Simulation summary

formula & symmetry & theory & remark & enthalpy of mixing ΔH_mix from the Cm end members MoV3O8 and MoTa3O8 [meV/atom] \\
\hline
MoTaV2O8 & Cm & r2SCAN & doubtful: the cell and its end members may not have kept one structure & -73.93 \\